| Formula | Symmetry | Method | Volume [Å³/atom] |
|---|---|---|---|
| ordered Cd₀.₂₅Zn₀.₇₅S₀.₈₇₅Se₀.₁₂₅ | P3m1, #156 | Stillinger-Weber (force field) | 21.3 |